compound	symmetry	case	functional	remark	surface energy [J/m²]
As1 Ge5 Zr4(010) surface	Cmcm, orthorhombic	-	DFT-r2SCAN	-	0.78
mercury molybdenum oxide (HgMoO$_{4}$)	C2/c, monoclinic	(001) facet	DFT-r2SCAN	-	0.45
hexagonal Laves phase ZrAl$_{2}$(11$\bar{2}$2) surface	-	-	DFT-r2SCAN	-	1.80
Ag1 As1 F2 O2(021) surface	Cmmm, orthorhombic	-	DFT-r2SCAN	-	0.43
Ti2Ru4SnSi	P4/mmm	(100) surface	DFT-r2SCAN	may be polar	2.39
hafnium vanadium silicide (Hf$_{2}$V$_{2}$Si$_{3}$)	P2$_{1}$/c, monoclinic	(210) facet	DFT-r2SCAN	-	2.38
strontium tantalum oxide (Sr$_{5}$Ta$_{4}$O$_{15}$)	P$\bar{3}$m1, trigonal	(0001) facet	DFT-r2SCAN	-	0.95
C4 N4 S3(021) surface	Pbcn, orthorhombic	-	r2SCAN+rVV10	-	0.18